Task: estimate the PBE0-D3(BJ) result for the gas-phase reaction Sr(nacnac)2 → Sr(nacnac) + nacnac (nacnac: N,N'-dimethyl-2,4-pentanediiminato).
Answer: Sr-N bond length to the leaving ligand in the reactant 2.478 Å, total Wiberg-Mayer bond order to the leaving ligand 0.31, sum of Bader atomic charges over the leaving ligand in the reactant -0.81 e and electronic dissociation energy to unrelaxed fragments 426 kJ mol⁻¹